DFT results

According to DFT (r2SCAN), Li2O2 [Pnnm] has a density of 2.15 g/cm³, an energy above competing phases of 34 meV/atom and a cohesive energy of 3.70 eV/atom. Experiment gives Li2O2 (P63/mmc) a density of 2.31 g/cm³.

According to r²SCAN+U, A-site-ordered perovskite Fe$_{4}$Cu$_{3}$CeO$_{12}$ has a density of 6.12 g/cm³, an energy above competing phases of 44 meV/atom and a states at Fermi level of 0.31 per eV per atom.

According to r²SCAN+rVV10, Bi$_{3}$Se$_{4}$Br [P2$_{1}$/m, #11] has a density of 7.19 g/cm³, an energy above competing phases of 17 meV/atom and a cohesive energy of 2.99 eV/atom.

At the DFT (r2SCAN) level, La2MnSi2H2 [Cmcm] shows a density of 5.25 g/cm³, an energy above competing phases of 6 meV/atom, a cohesive energy of 4.33 eV/atom and a states at Fermi level of 0.14 per eV per atom.